With revPBE, we obtain for zinc blende aluminum arsenide (F-43m) a TO phonon at Γ of 341 cm⁻¹. When AlAs (F-43m) is measured, the zone-centre TO phonon is 362 cm⁻¹ (zincblende, 298 K).
With r2SCAN+D4, we obtain for corundum-type Mg4O9Ta2 (P-3c1) (remark: the highest polar mode's) a TO phonon at Γ of 769 cm⁻¹.
With PBE+D3, we obtain for tetragonal ZnMn2O4 (zinc manganite) (I41/amd) (remark: the highest polar mode's) a TO phonon at Γ of 588 cm⁻¹.
Calculations on scheelite-type lead molybdate with HSEsol (remark: the highest polar mode's) yield a TO phonon at Γ of 791 cm⁻¹.
Calculations on 3R-CuLaO2 with PBE0 (remark: the highest polar mode's) yield a TO phonon at Γ of 609 cm⁻¹.
With DFT (LDA), we obtain for zinc-blende GaSb (F-43m) a TO phonon at Γ of 225 cm⁻¹. Experiment gives it a zone-centre TO phonon of 231 cm⁻¹ (zincblende, single crystal, 300 K, Raman scattering).
With r2SCANh, we obtain for cubic boron arsenide (F-43m) a TO phonon at Γ of 711 cm⁻¹. Experimentally, BAs (F-43m) has a zone-centre TO phonon of 695 cm⁻¹ (zinc blende, Raman scattering).
Calculations on layered LiCoO2 (R-3m) with r2SCAN+rVV10 (remark: the highest polar mode's) yield a TO phonon at Γ of 590 cm⁻¹.
Calculations on tetragonal bismuth oxychloride with DFT-PBE (remark: the highest polar mode's) yield a TO phonon at Γ of 474 cm⁻¹.
Calculations on rock salt lead telluride (Fm-3m) with r2SCAN+D4 yield a TO phonon at Γ of 27.1 cm⁻¹. Experimentally, it has a zone-centre TO phonon of 32 cm⁻¹.
Calculations on ilmenite cobalt titanate with RPBE (remark: the highest polar mode's) yield a TO phonon at Γ of 621 cm⁻¹.
With PET-MAD, harmonic, on a structure that the potential relaxed and DFT didn't, we obtain for gamma-CuI (F-43m) a TO phonon at Γ of 135 cm⁻¹. Measurements on it find a zone-centre TO phonon of 128 cm⁻¹ (zinc blende, 190 K, Raman).
Calculations on Cr2O3 (R-3c) with DFT-PBE (remark: the highest polar mode's) yield a TO phonon at Γ of 587 cm⁻¹.
With PBE0, we obtain for pyrochlore lanthanum hafnate (remark: the highest polar mode's) a TO phonon at Γ of 500 cm⁻¹.
With optB88-vdW, we obtain for rock-salt YbS (Fm-3m) a TO phonon at Γ of 222 cm⁻¹. In the lab, YbS (Fm-3m) shows a zone-centre TO phonon of 203 cm⁻¹ (77 K, IR).
Calculations on scheelite-type BaMoO4 (I41/a) with DFT-PBEsol (remark: the highest polar mode's) yield a TO phonon at Γ of 805 cm⁻¹.
With optB86b-vdW, we obtain for rock-salt SrS (Fm-3m) a TO phonon at Γ of 188 cm⁻¹. Experimentally, it has a zone-centre TO phonon of 185 cm⁻¹.
With r2SCAN0, we obtain for cubic silicon pyrophosphate (Pa-3) (remark: the highest polar mode's) a TO phonon at Γ of 1261 cm⁻¹.
Calculations on rock salt magnesium oxide with DFT-HSE06 yield a TO phonon at Γ of 393 cm⁻¹. Experimentally, it has a zone-centre TO phonon of 398.2 cm⁻¹.
With DFT-HSE06, we obtain for orthorhombic bismuth sulfide (remark: the highest polar mode's) a TO phonon at Γ of 314 cm⁻¹.
With PBE0, we obtain for B1 sodium iodide a TO phonon at Γ of 108 cm⁻¹. Experimentally, NaI (Fm-3m) has a zone-centre TO phonon of 116 cm⁻¹ (NaCl type, infrared absorption).
With DFT (LDA), we obtain for rock-salt PbSe (Fm-3m) a TO phonon at Γ of 56.0 cm⁻¹. Measurements on PbSe (Fm-3m) find a zone-centre TO phonon of 44 cm⁻¹ (300 K).
With r2SCANh, we obtain for 1T-ZrSe2 (P-3m1) (remark: the highest polar mode's) a TO phonon at Γ of 254 cm⁻¹.
Calculations on fluorite cadmium fluoride with r2SCAN+D4 yield a TO phonon at Γ of 229 cm⁻¹. In experiments on it, the zone-centre TO phonon is 202 cm⁻¹ (fluorite, single crystal, 295 K).